Simulation summary

Within LAK, N replacing O in a stack of amorphous HfO2 and amorphous SiO2 between TiN(001) electrodes, O excess 1.7 nm⁻² (7.2 Å from the electrode's outer plane at interface 1 (with the amorphous HfO2), in the amorphous HfO2, at a site bonded to 3 Hf, 8.6×10¹³ per cm²) (remark: one site in one model; includes a wider rearrangement of the stack; not checked against measurements) is found to have a formation energy with the electron reservoir at the electrode Fermi level and N2 and O2 molecules as the atomic reservoirs of 2.73 eV.